| compound | symmetry | method | DOS at EF [per eV per atom] |
|---|---|---|---|
| WAlGe | Fdd2 | r2SCAN | 0.45 |
| AgCu₂SiS₄ | I4̄2m, No. 121 | r2SCAN | 0.74 |